Simulation summary

transition state in the aqueous oxidation of the Si-Si bond of SiH(SiH3)2-SiH3 (a cluster model of silicon) by peracetic acid with HF, 3 further explicit waters, etchant at 1 mol/L, its parts already together, one-step oxidation; at this point: 2 Si-O bonds form, Si-Si breaks, O-O breaks and 2 H transfers by B3LYP-D4/C-PCM → Si-Si distance (bond to the leaving group) 2.444 Å, magnitude of the imaginary frequency 513 cm-1, Si-O distance (forming bond) 2.636 Å, angle between the forming bond and the bond to the leaving group 43 degrees
second transition state in the aqueous cleavage of the Si-Si bond of Si(OSiH3)3-SiH3 (a cluster model of silicon under its native oxide) by F⁻, 3 further explicit waters, etchant at 1 mol/L, associative path; at this point: Si-Si breaks by B3LYP-D4/C-PCM → Si-Si distance (bond to the leaving group) 3.167 Å, magnitude of the imaginary frequency 113 cm-1
gaseous Si(SiMe3)Cl3⁻, doublet, anion of: trichloro(trimethylsilyl)silane by ωB97X-D3(BJ) → Si-Si distance 2.330 Å, shortest Si-Cl distance (center to ligand) 2.128 Å, longest Si-Cl distance (center to ligand) 2.290 Å, smallest Cl-Si-Cl angle (at the central atom) 98 degrees, largest Cl-Si-Cl angle (at the central atom) 159 degrees, smallest Cl-Si-Si angle (at the central atom) 95 degrees
second transition state in the aqueous cleavage of the Si-Si bond of Si(OH)3-SiH3 (a cluster model of silicon) by OH⁻, 6 further explicit waters, etchant at 1 mol/L, associative path; at this point: Si-Si breaks by B3LYP-D4/C-PCM → Si-Si distance (bond to the leaving group) 2.906 Å, magnitude of the imaginary frequency 161 cm-1
first transition state in the aqueous cleavage of the Si-Si bond of Si(OH)3-SiH2BH3⁻ (a cluster model of boron-doped silicon) by F⁻, 3 further explicit waters, etchant at 1 mol/L, associative path; at this point: Si-F forms by B3LYP-D4/C-PCM (remark: continuum solvation is poor at so high a charge) → Si-Si distance (bond to the leaving group) 2.344 Å, magnitude of the imaginary frequency 144 cm-1, Si-F distance (forming bond) 2.258 Å, angle between the forming bond and the bond to the leaving group 85 degrees
second transition state in the aqueous oxidation of the Si-Si bond of SiH2(OH)-SiF3 (a cluster model of silicon) by HO2⁻, 3 further explicit waters, etchant at 1 mol/L, multistep oxidation; at this point: Si-O forms, Si-Si breaks, O-O breaks and 3 H transfers by B3LYP-D4/C-PCM → Si-Si distance (bond to the leaving group) 2.445 Å, magnitude of the imaginary frequency 410 cm-1, Si-O distance (forming bond) 2.482 Å, angle between the forming bond and the bond to the leaving group 40 degrees
solute SiH(SiH3)(OH)-SiH3 in liquid H2O, prior to attack on the bond marked by the dash by B3LYP-D4/C-PCM → Si-Si distance (bond to the leaving group) 2.355 Å
third transition state in the aqueous cleavage of the Si-Si bond of SiH(SiH3)2-SiH3 (a cluster model of silicon) by OH⁻ with N(CH3)4⁺, 3 further explicit waters, etchant at 1 mol/L, its parts already together, associative path; at this point: H transfer by B3LYP-D4/C-PCM → Si-Si distance (bond to the leaving group) 4.040 Å, magnitude of the imaginary frequency 867 cm-1
the gas-phase oxidative addition CuCp + Si2H6 → Cu(SiH3)2Cp by ωB97X-D3(BJ) (remark: the bond is only partly broken in the product) → Si-Si distance (broken bond, in the product) 2.68 Å, Si-Si Mayer bond order (broken bond, in the product) 0.37, Cu-Si distance (new bond in the product) 2.26 Å, Cu-Si Mayer bond order (new bond in the product) 0.67, Hirshfeld charge on the Cu in the product 0.37 e
second transition state in the aqueous cleavage of the Si-Si bond of Si(OSiH3)3-SiH3 (a cluster model of silicon under its native oxide) by water, 3 further explicit waters, in pure water, associative path; at this point: H transfer by B3LYP-D4/C-PCM → Si-Si distance (bond to the leaving group) 2.352 Å, magnitude of the imaginary frequency 449 cm-1
second intermediate in the aqueous cleavage of the Si-Si bond of SiF3-SiH3 (a cluster model of silicon) by F⁻, 3 further explicit waters, etchant at 1 mol/L, associative path; at this point: adduct by B3LYP-D4/C-PCM → Si-Si distance (bond to the leaving group) 2.376 Å, Si-O distance (new bond) 1.958 Å, angle between the new bond and the bond to the leaving group 179 degrees
first transition state in the aqueous cleavage of the Si-Si bond of Si(OH)3-SiH2OH (a cluster model of silicon) by OH⁻, 3 further explicit waters, etchant at 1 mol/L, associative path; at this point: Si-O forms by B3LYP-D4/C-PCM → Si-Si distance (bond to the leaving group) 2.335 Å, magnitude of the imaginary frequency 155 cm-1, Si-O distance (forming bond) 2.368 Å, angle between the forming bond and the bond to the leaving group 77 degrees
the first intermediate in the aqueous cleavage of the Si-Si bond of SiH2(OH)-SiF3 (a cluster model of silicon) by HF, 3 further explicit waters, etchant at 1 mol/L, associative path; at this point: adduct by B3LYP-D4/C-PCM → Si-Si distance (bond to the leaving group) 2.520 Å, Si-F distance (new bond) 1.720 Å, angle between the new bond and the bond to the leaving group 179 degrees
second transition state in the aqueous cleavage of the Si-Si bond of SiH-Si at a corner of a ten-atom cage cut from silicon and capped with H, as on a (111) face (a cluster model of silicon) by HF, 3 further explicit waters, etchant at 1 mol/L, associative path; at this point: Si-Si breaks and H transfer by B3LYP-D4/C-PCM → Si-Si distance (bond to the leaving group) 3.553 Å, magnitude of the imaginary frequency 118 cm-1
first transition state in the aqueous oxidation of the Si-Si bond of Si(SiH3)(CH3)(OH)-SiH3 (a cluster model of silicon with carbon) by H2O2, 3 further explicit waters, etchant at 1 mol/L, multistep oxidation; at this point: Si-O forms and 2 H transfers by B3LYP-D4/C-PCM → Si-Si distance (bond to the leaving group) 2.377 Å, magnitude of the imaginary frequency 539 cm-1, Si-O distance (forming bond) 1.934 Å, angle between the forming bond and the bond to the leaving group 91 degrees
second transition state in the aqueous cleavage of the Si-Si bond of SiH2(OH)-Si(OH)3 (a cluster model of silicon) by OH⁻, 3 further explicit waters, etchant at 1 mol/L, associative path; at this point: Si-Si breaks by B3LYP-D4/C-PCM → Si-Si distance (bond to the leaving group) 2.991 Å, magnitude of the imaginary frequency 90 cm-1
reactant complex of the gas-phase oxidative addition MoCp2 + Si2H6 → Mo(SiH3)2Cp2, in the S = 1 spin state by ωB97X-D3(BJ) → Si-Si distance (bond that the reaction breaks) 2.33 Å, Si-Si Mayer bond order (bond that the reaction breaks) 0.94, Mo-Si distance (shorter bond that the reaction forms) 4.32 Å, Mo-Si Mayer bond order (shorter bond that the reaction forms) 0.00, Mo-Si distance (longer bond that the reaction forms) 4.35 Å, Mo-Si Mayer bond order (longer bond that the reaction forms) 0.00
second transition state in the aqueous oxidation of the Si-Si bond of SiH2(OH)-SiH3 (a cluster model of silicon) by H2O2, 3 further explicit waters, etchant at 1 mol/L, multistep oxidation; at this point: 2 H transfers by B3LYP-D4/C-PCM → Si-Si distance (bond to the leaving group) 2.355 Å, magnitude of the imaginary frequency 448 cm-1
second transition state in the aqueous cleavage of the Si-Si bond of Si(OH)2F-SiH3 (a cluster model of silicon) by water, 3 further explicit waters, in pure water, associative path; at this point: Si-Si breaks and 3 H transfers by B3LYP-D4/C-PCM → Si-Si distance (bond to the leaving group) 3.430 Å, magnitude of the imaginary frequency 52 cm-1
the gas-phase oxidative addition MoCp(CO)(NO) + Si2H6 → Mo(SiH3)2Cp(CO)(NO) by ωB97X-D3(BJ) → Si-Si distance (reacting bond in the second reactant) 2.33 Å, Si-Si Mayer bond order (reacting bond in the second reactant) 0.95, Hirshfeld charge on the Si at the reaction site in the second reactant 0.2 e
fourth transition state in the aqueous cleavage of the Si-Si bond of Si(SiH3)F2-SiH3 (a cluster model of silicon) by water (helped by ethylenediamine), 3 further explicit waters, etchant at 1 mol/L, associative path; at this point: H transfer by B3LYP-D4/C-PCM → Si-Si distance (bond to the leaving group) 4.426 Å, magnitude of the imaginary frequency 1162 cm-1
intermediate in the aqueous oxidation of the Si-Si bond of Si(SiH3)2(OH)-SiH3 (a cluster model of silicon) by H2O2, 3 further explicit waters, etchant at 1 mol/L, multistep oxidation; at this point: adduct by B3LYP-D4/C-PCM → Si-Si distance (bond to the leaving group) 2.472 Å
the intermediate in the aqueous oxidation of the Si-Si bond of Si(SiH3)(OH)2-SiH3 (a cluster model of silicon) by HO2⁻, 3 further explicit waters, etchant at 1 mol/L, multistep oxidation; at this point: adduct by B3LYP-D4/C-PCM → Si-Si distance (bond to the leaving group) 2.368 Å
the first transition state in the aqueous oxidation of the Si-Si bond of Si(SiH3)2(OH)-SiH3 (a cluster model of silicon) by H2O2, 6 further explicit waters, etchant at 1 mol/L, multistep oxidation; at this point: Si-O forms and 2 H transfers by B3LYP-D4/C-PCM → Si-Si distance (bond to the leaving group) 2.352 Å, magnitude of the imaginary frequency 506 cm-1, Si-O distance (forming bond) 2.646 Å, angle between the forming bond and the bond to the leaving group 79 degrees